First-principles data

- low-density a-InGaZnO4 (ρ = 5.24 g/cm³), Zn atom (with a share of the trapped electrons; neighbours O at 1.91 and 1.97 Å; nearest metal In at 2.63 Å; 1.79 Å from the defect) at an O vacancy (charge 0; the missing O was bonded to 1 In and 3 Zn; nearest metals Zn at 1.8 Å, In at 1.9 Å, Zn at 2.3 Å and Zn at 2.7 Å): r²SCAN (remark: not checked against measurements; a learned potential made the glass; with the core hole its sign may differ) ΔE_B(Zn 1s, initial state) with respect to the pristine-film Zn average 0.98 eV, change in the atom's initial-state Zn 1s binding energy on introducing the defect 0.53 eV